First-principles data

formula	case	theory	remark	site-projected s spin magnetisation (PAW sphere) [electrons]	p-orbital spin population in the atom's PAW sphere [electrons]	d-projected spin population within the atomic PAW sphere [electrons]
InGaZnO<sub>4</sub> quenched into the amorphous state at 3 K ps⁻¹	Zn atom (neighbours O at 1.90, 1.90 and 2.02 Å; nearest metal Zn at 3.00 Å; 1.75 Å from the defect) at an O vacancy (charge +1; the missing O was bonded to 2 In, 1 Ga and 1 Zn; nearest metals Zn at 1.8 Å, In at 2.0 Å, Ga at 2.1 Å, In at 3.1 Å and Ga at 3.6 Å)	r2SCAN	a learned potential made the glass; it may ionize in a larger cell; this form is never the stable one in HSE06	0.019	0.029	0.022